First-principles data

SevenNet-l3i5 (machine-learned potential) gives a neutral O interstitial in MgLa2Pd2 in P4/mbm (30-atom cell, from the pure elements) a formation energy of -4.6 eV.